Simulation summary

formula  symmetry  method  spin magnetisation [T]
CoMn₂Cr  Fm-3m  r2SCAN with spin–orbit coupling  1.15
GdYP₂O₈  I-4m2  r2SCAN with spin–orbit coupling  0.56
elpasolite GdLiCs₂Br₆  -  r2SCAN with spin–orbit coupling  0.24
Fe₄ZrSb  F-43m  r2SCAN with spin–orbit coupling  1.19
Zr3CoRu2  P4/mmm  r2SCAN with spin–orbit coupling  0.13
D03 GaFe₃  Fm-3m  r2SCAN with spin–orbit coupling  1.85
PdNi₄Y  F-43m  r2SCAN with spin–orbit coupling  0.28
PtPdMnSc  F-43m  r2SCAN with spin–orbit coupling  0.83
Fe₄MoSc  F-43m  r2SCAN with spin–orbit coupling  1.18
Sc12Fe6Sb  Im-3  r2SCAN with spin–orbit coupling  0.23
RhFe₇N₂  Fm-3m  r2SCAN with spin–orbit coupling  2.12
GaZnIrNi  F-43m  r2SCAN with spin–orbit coupling  0.07
AlNiCoHf  F-43m  r2SCAN with spin–orbit coupling  0.41
VMnIrZn  F-43m  r2SCAN with spin–orbit coupling  0.50
Al₁₂V  Im-3  r2SCAN with spin–orbit coupling  0.09
RuFe₄Ta  F-43m  r2SCAN with spin–orbit coupling  1.64